First-principles data

Q: What does DFT (r2SCAN) give for Ca2Co12As7 (P-6)?
A: The electronic DOS at the Fermi energy is 0.26 per eV per atom.